At the PBEsol+D3(BJ) level, a (11$\bar{2}$0) slab of ordered K$_{2}$Se$_{0.5}$Te$_{0.5}$ [R$\bar{3}$m, rhombohedral] (film 8.3 angstroms in thickness) shows an ionization potential of 3.79 eV.